DFT results

Calculations on tetragonal Tl₂CuNiCl₆ [I4/mmm, no. 139] with r2SCAN+U yield a density of 5.30 g/cm³ and an E_compound − E_competing phases of 37 meV/atom.

With r2SCAN+rVV10, we obtain for La2OsI2 [P-3m1] a density of 6.92 g/cm³, an E_compound − E_competing phases of 249 meV/atom and a cohesion energy of 4.89 eV per atom.

With DFT (PBE), we obtain for β-zirconium chloronitride a net magnetic moment μ of 0.0 μB per atom.

With DFT (PBE), we obtain for cubic SrCu₃Mn₄O₁₂ [Im3̄, no. 204] a heat of formation of -1.5 eV per atom.

Calculations on LiGeIrO4 [Imma] with DFT (PBEsol) yield a calculated VBM–CBM gap of 1.9 eV.

With r2SCAN+rVV10, we obtain for orthorhombic TlPb₂InSe₄ [Cmcm, no. 63] a density of 7.20 g/cm³ and a cohesion energy of 3.33 eV per atom.

With DFT (PBEsol), we obtain for K2MnF5 [P-1] a density of 2.94 g/cm³. In the lab, K2MnF5 (phase not stated) shows a density of 2.985 g/cm³ (298 K).

With r2SCAN+U, we obtain for monoclinic Tl₂CoO₃ [P2₁, no. 4] a highest magnetic moment on any atom of 2.47 μB, a saturation magnetisation μ_0M_s of 0.00 T and an energetic preference for ferromagnetism over the lowest-lying alternative ordering of -26 meV per magnetic atom.